First-principles data

| crystal | symmetry | system | functional | surface energy per unit area [J m⁻²] |
|---|---|---|---|---|
| germanium ditelluride | P-3m1, no. 164 | (01-11) surface plane | DFT-PBEsol | 0.3 |